1. Ga2B2P3Sb (space group R3m): r²SCAN mean electron mass 0.22 m_e
2. YSi2NbO8 (space group I-4): r2SCAN+rVV10 (remark: doubtful) mean electron mass 5.73 m_e